{"compound": "Y2ScRhPd2Sn3", "space_group": "Amm2", "method": "r2SCAN meta-GGA", "DOS at the Fermi level (SOC included) [per eV per atom]": 0.37}
{"compound": "ZrTiIr2", "space_group": "P4/mmm", "method": "r2SCAN meta-GGA", "DOS at the Fermi level (SOC included) [per eV per atom]": 0.63, "cohesive energy E_c including the spin-orbit interaction [eV/atom]": 6.70}